Calculated properties

r²SCAN+rVV10 gives a C atom (bonded to O and 2 C; one of 3 alike) of intact adsorbed Ir(acac)3 on bare Ir(111) (coverage 0.63 per nm²) a carbon–oxygen bond length of 1.28 Å, a minimum C–C bond length of 1.39 Å, a longest C–C bond length of 1.50 Å and a height along the surface normal, measured from the adsorbate-free slab's topmost heavy atom of 5.5 Å.